Simulation summary

Compound	Space group	Theory	vL [km s⁻¹]	Transverse sound velocity [km s⁻¹]	Debye temperature [K]
LiSn2As2	R-3m	vdW-DF3-opt2	3.42	1.91	215